Computed values

Formula; Space group; Functional; Remark; Onset of direct absorption at 1 per μm [eV]; Calculated onset above band gap [eV]; Onset of direct absorption at 10 per μm [eV]; Direct absorption at 589 nm [per μm]; Efficiency of an ideal solar cell 0.5 μm thick by direct absorption [%]
C₁₈H₂₆N₂O₂₀Yb₂; P1̄; r²SCAN+rVV10 shifted to the HSE06 gap; -; 4.58; 0.02; 7.56; 0.00; 0.0
MgPbF₄; Cmc2₁; r²SCAN shifted to the HSE06 gap + spin-orbit coupling; -; 6.01; 0.11; 6.15; 0.00; 0.0
CsSrIrH6; P312; r²SCAN shifted to the HSE06 gap + spin-orbit coupling; -; 3.88; 0.49; 4.89; 0.00; 0.4
C2PN3Cl4; Cmcm; r²SCAN+rVV10 shifted to the HSE06 gap; -; 4.90; 0.10; 4.99; 0.00; 0.0
Pd₂NiK₂O₆; C2/m; r²SCAN+U shifted to the HSE06 gap; -; 2.85; 0.03; 3.37; 0.00; 6.0
SnAl₅Ac₃O₁₄; P321; r²SCAN shifted to the HSE06 gap; -; 5.81; 0.28; 6.60; 0.00; 0.0
Ce₂(C₃H₂O₆)₃·6H₂O; R32; r²SCAN+rVV10 shifted to the HSE06 gap; -; 4.49; 0.49; 7.49; 0.00; 0.0
MoAlSc₂O₆; R3; r²SCAN+U shifted to the HSE06 gap; -; 3.31; 0.18; 4.20; 0.00; 2.0
Fr3EuF6; R-3m; r²SCAN shifted to the HSE06 gap; -; 5.11; 0.02; 7.14; 0.00; 0.0
VCrO₂Cl₂; Pmm2; r²SCAN+U+rVV10 shifted to the HSE06 gap; -; 3.21; 0.20; 3.96; 0.00; 1.9
AlAgBr₃Cl; P1; r²SCAN+rVV10 shifted to the HSE06 gap; -; 4.81; 0.22; 5.81; 0.00; 0.0
C₂₃H₁₉N₃S₂; C2; r²SCAN+rVV10 shifted to the HSE06 gap; -; 3.62; 0.15; 3.78; 0.00; 0.8
ThH₂I₂; R3̄m; r²SCAN+rVV10 shifted to the HSE06 gap; -; 3.04; 0.01; 3.50; 0.00; 4.0
BiTb₂K₃Te₆; C2/m; r²SCAN+rVV10 shifted to the HSE06 gap; 4f levels left out; 2.93; 0.29; 2.95; 0.00; 4.8
CeK₂As₂O₆; P3̄m1; r²SCAN shifted to the HSE06 gap; -; 3.24; 0.21; 3.40; 0.00; 2.5
MgRbAsI₆; P312; r²SCAN shifted to the HSE06 gap + spin-orbit coupling; -; 2.97; 0.02; 3.08; 0.00; 5.0